Ge1 O8 Sn3 (space group Immm, orthorhombic), neutral V_Sn defect (site 1 of 2), 24-atom cell
functional: PBE+D3
net spin moment of the cell: 4 μB
largest spin moment on one atom: 0.622 μB

tetragonal sodium tetrahydridoborate (space group P42/nmc, tetragonal), neutral V_Na defect, 24-atom cell
functional: AM05
net spin moment of the cell: 1 μB
largest spin moment on one atom: 0.188 μB

Ba2 O6 Sc1 Ta1 (space group Amm2, orthorhombic), P_O defect (next to 2 Ta), 1 in 18
functional: WC
net spin moment of the cell: 1 μB
largest spin moment on one atom: 0.668 μB

α-ferric fluoride, neutral Kr_i defect, 32-atom cell
functional: PBEsol
remark: not the ground state; doubtful
net spin moment of the cell: 40 μB
largest spin moment on one atom: 4.169 μB

Ge1 N4 Si2 (space group P21/m, monoclinic), neutral V_Si defect (site 1 of 2), 28-atom cell
functional: optB88-vdW
remark: doubtful
net spin moment of the cell: 4 μB

β-trisilicon tetranitride, C_N defect (site 1 of 2), 1 in 16
functional: PBE
net spin moment of the cell: 1 μB
largest spin moment on one atom: 0.354 μB

Al3 Ga1 In2 P6 (space group Cm, monoclinic), neutral V_Al defect (site 2 of 2), 36-atom cell
functional: r²SCAN
remark: doubtful: the moment doesn't fit the electron count, so bands are partly filled on this k-mesh
net spin moment of the cell: 1.556 μB
largest spin moment on one atom: 0.259 μB

marcasite-type ruthenium diantimonide, Co_Ru defect, 1 in 8
functional: PBEsol
net spin moment of the cell: 0.998 μB
largest spin moment on one atom: 0.673 μB

As1 Ga2 In3 P4 (space group Cm, monoclinic), Si_P defect (site 2 of 4), 1 in 12
functional: RPBE
remark: doubtful
net spin moment of the cell: 0.003 μB
largest spin moment on one atom: 0.000 μB

Se1 Te1 W1, Bi_W defect in a sheet, 1 in 12
functional: PBEsol
net spin moment of the cell: 1 μB
largest spin moment on one atom: 0.160 μB

Rb2MnS2 (space group Ibam), neutral S vacancy, 30-atom cell
functional: r2SCAN+rVV10
remark: not the ground state
net spin moment of the cell: 30 μB
largest spin moment on one atom: 4.237 μB

matlockite-type SrFBr (space group P4/nmm, tetragonal), S_Br defect, 1 in 8
functional: RPBE
net spin moment of the cell: 1 μB
largest spin moment on one atom: 0.877 μB

Al2 As3 In2 Sb1 (space group R3m, rhombohedral), Si_Sb defect, 1 in 4
functional: PBE
remark: doubtful: the moment doesn't fit the electron count, so bands are partly filled on this k-mesh
net spin moment of the cell: 0.556 μB
largest spin moment on one atom: 0.120 μB

Mo4SSe3Te4 (space group P3m1), Sb substituting for Te (site 3 of 4), 1 in 12
functional: LDA
remark: doubtful
net spin moment of the cell: 0.000 μB
largest spin moment on one atom: 0.000 μB

Mg3 O4 Zn1 (space group Cmmm, orthorhombic), Au_Zn defect, 1 in 4
functional: PBEsol
net spin moment of the cell: 0.998 μB
largest spin moment on one atom: 0.490 μB

WSeS (tungsten sulfide selenide) (space group P-6m2, hexagonal), Cl_Se defect (site 1 of 2), 25% Cl
functional: r²SCAN
remark: doubtful
net spin moment of the cell: 0.120 μB
largest spin moment on one atom: 0.105 μB

Al2Se3 (space group Cc), As substituting for Se (site 1 of 3), 1 in 18
functional: PBEsol
net spin moment of the cell: 1 μB
largest spin moment on one atom: 0.323 μB

Al2 As1 P1 (space group Pm, monoclinic), neutral V_Al defect (site 2 of 6), 24-atom cell
functional: rSCAN
remark: doubtful: the cell, or its vacuum, may be too small for this result
net spin moment of the cell: 1 μB
largest spin moment on one atom: 0.184 μB

Cu1 Li2 Mo1 O8 W1 (space group P1, triclinic), neutral V_Li defect (site 1 of 2), 26-atom cell
functional: PBE
net spin moment of the cell: 0.999 μB
largest spin moment on one atom: 0.572 μB

Mg3 O7 Zn4 (space group R3m, rhombohedral), neutral V_Mg defect (site 2 of 3), 42-atom cell
functional: PBEsol
remark: doubtful: the moment doesn't fit the electron count, so bands are partly filled on this k-mesh
net spin moment of the cell: 1.682 μB
largest spin moment on one atom: 0.365 μB

Ba2ZrTiO6 (space group Fm-3m), N substituting for O, 16.7% N
functional: r²SCAN
net spin moment of the cell: 1 μB
largest spin moment on one atom: 0.674 μB

rhombohedral tetraaluminium tricarbide (space group R-3m, rhombohedral), neutral V_C defect (6-fold site), under -1.5% of biaxial strain in the (0001) plane, 28-atom cell
functional: BLYP
remark: doubtful
net spin moment of the cell: 0.062 μB

La1 O6 Ru1 Sr2 (space group R-3, rhombohedral), neutral La_Sr defect, 30-atom cell
functional: PBEsol
remark: not the ground state
net spin moment of the cell: 8 μB
largest spin moment on one atom: 1.399 μB

Ge1 O6 Si2 (space group C2, monoclinic), Al_Si defect, 12.5% Al
functional: PBE+D3(BJ)
net spin moment of the cell: 1 μB
largest spin moment on one atom: 0.232 μB